compound, symmetry, system, theory, result
Cd₅SnSe₃TeS₂, Cm, fixed SnGe₅Se₃TeS₂ cell, GGA-PBEsol, electronic density of states near the Fermi level (within about 0.4 eV) 0.120 states/eV per atom
Mo₈Nb₂Ta, C2/m, under biaxial strain of +2% in the (001) plane, vdW-DF3-opt2, electronic density of states near the Fermi level (within about 0.4 eV) 0.557 states/eV per atom
Mn2Pd4InSn, R-3m, spins alternating (0001) planes, PBEsol+SOC, electronic density of states near the Fermi level (within about 0.4 eV) 0.476 states/eV per atom; maximum local spin moment 3.879 Bohr magnetons; maximum magnitude of the site-projected orbital moment 0.011 Bohr magnetons; E − EFM (FM-initialized reference) 18.03 meV per Mn atom
Pb₄Si₇C, P3m1, -, HSE06, electronic density of states near the Fermi level (within about 0.4 eV) 0.139 states/eV per atom
InZr₆Hf, Amm2, -, mTASK, electronic density of states near the Fermi level (within about 0.4 eV) 1.015 states/eV per atom
Al₆Ta₃Hf₂, Cmmm, -, LAK, electronic density of states near the Fermi level (within about 0.4 eV) 0.450 states/eV per atom
MnAu9Cu2, P4/mmm, at 15 GPa, GGA-PBEsol, electronic density of states near the Fermi level (within about 0.4 eV) 0.367 states/eV per atom; spin polarization near the Fermi level -30.92 %; maximum local spin moment 3.845 Bohr magnetons
PbMn₄Sc₄Si₃, I4mm, magnetic moments reversed on every other (110) plane, optB88-vdW, electronic density of states near the Fermi level (within about 0.4 eV) 0.905 states/eV per atom; maximum local spin moment 0.000 Bohr magnetons
In₂SnGeGa₂Se₆, Amm2, "under biaxial strain of +2.25% in the (001) plane, other dimensions fixed", HSE12s, electronic density of states near the Fermi level (within about 0.4 eV) 0.340 states/eV per atom
ordered YAs₀.₅Sb₀.₅, P3m1, -, r²SCAN, electronic density of states near the Fermi level (within about 0.4 eV) 0.145 states/eV per atom; ΔE relative to the P63/mmc configuration 36.32 meV/atom
SrCaMgAl7, P-4m2, -, MVS, electronic density of states near the Fermi level (within about 0.4 eV) 0.204 states/eV per atom
As₂Ge₃S₃Te₃, R3m, -, rVV10, electronic density of states near the Fermi level (within about 0.4 eV) 0.230 states/eV per atom